Within rVV10, a nanosheet of ScOCl (Pmmn) (1L nanosheet) is found to have a theoretical minimum direct band gap of 4.225 eV.

Within GGA-PBEsol, the (11-20) surface of Pb<sub>2</sub>SnSeTe<sub>2</sub> (P3m1) (4.4 Å thick film) is found to have a theoretical minimum direct band gap of 1.107 eV.

AuCoS<sub>2</sub> (R-3m) was studied in HSE12s, where its theoretical minimum direct band gap equals 3.067 eV.

Within HSE, the (11-20) surface of KIrS2 (R3m) (9.2 Å film) is found to have a theoretical minimum direct band gap of 1.271 eV.